Computed values

orthorhombic Y2IrSi (Amm2, orthorhombic), ε_[001] = +1%, uniaxial / r2SCAN meta-GGA / lowest optical phonon frequency at Γ (imaginary shown as negative) 92.06 cm-1
cubic Ca2Sc6O (Fm-3m, cubic) / HSE06 hybrid DFT / lowest optical phonon frequency at Γ (imaginary shown as negative) 77.95 cm-1
cubic ZrAuAl (F-43m, cubic) / r2SCAN meta-GGA / lowest optical phonon frequency at Γ (imaginary shown as negative) 192.8 cm-1
GaGe2Sb (I-42d), at 6 GPa / MACE-MPA-0 (machine-learned potential) / lowest optical phonon frequency at Γ (imaginary shown as negative) 30.80 cm-1
hexagonal Ru4C2SSe (P-6m2, hexagonal) / HSE06 hybrid DFT / lowest optical phonon frequency at Γ (imaginary shown as negative) -36.34 cm-1
tetragonal Hf2MnFeRu4 (I4/mmm, tetragonal), at the lattice parameters of Ta2MnFeRu4 / PET-OMat-S (machine-learned potential) / lowest optical phonon frequency at Γ (imaginary shown as negative) 80.23 cm-1
AlB2-type HfB2 (P6/mmm, hexagonal), +3% [11-20] uniaxial strain, lateral dimensions fixed / PET-OMAD-S (machine-learned potential) / lowest optical phonon frequency at Γ (imaginary shown as negative) 386.9 cm-1
tetragonal V2Sn (I4/mmm, tetragonal), (100)-plane biaxial strain: +2% / HSE06 hybrid DFT / lowest optical phonon frequency at Γ (imaginary shown as negative) 166.2 cm-1
orthorhombic Ca3SeC3 (Cmmm, orthorhombic), ε_[010] = +1%, uniaxial / vdW-DF-C09 / lowest optical phonon frequency at Γ (imaginary shown as negative) 28.45 cm-1
tetragonal TbNbSi (P4/nmm, tetragonal) / DFT (PBEsol) / lowest optical phonon frequency at Γ (imaginary shown as negative) 94.78 cm-1
tetragonal AgHg2BSe4 (I-4, tetragonal) / DFT (PBEsol) / lowest optical phonon frequency at Γ (imaginary shown as negative) 16.40 cm-1
orthorhombic Mg3Y6Cu2Ni (Cmmm, orthorhombic), (010)-plane biaxial strain: +0.5% / PET-OMat-S (machine-learned potential) / lowest optical phonon frequency at Γ (imaginary shown as negative) 64.78 cm-1
rhombohedral CdSnS2 (R-3m, rhombohedral) / DFT (PBEsol) / lowest optical phonon frequency at Γ (imaginary shown as negative) 54.86 cm-1
tetragonal Cs5AuCl4 (I4/mmm, tetragonal), at the lattice parameters of Cs5AuBr4 / DFT (PBEsol) / lowest optical phonon frequency at Γ (imaginary shown as negative) 16.69 cm-1 / relative permittivity εr (electronic contribution, averaged over directions) 2.624 / polarization-averaged long-wavelength refractive index 1.620 / birefringence n∥ − n⊥ relative to the optic axis -0.031
orthorhombic Rh2CuZn3 (Cmmm, orthorhombic), at the lattice parameters of Rh2AgZn3 / HSE06 hybrid DFT / lowest optical phonon frequency at Γ (imaginary shown as negative) 67.91 cm-1
InGa5Te3Se3 (Cm), +2% uniaxial strain along [010] / PET-OMAD-S+D3(BJ) (machine-learned potential) / lowest optical phonon frequency at Γ (imaginary shown as negative) 40.49 cm-1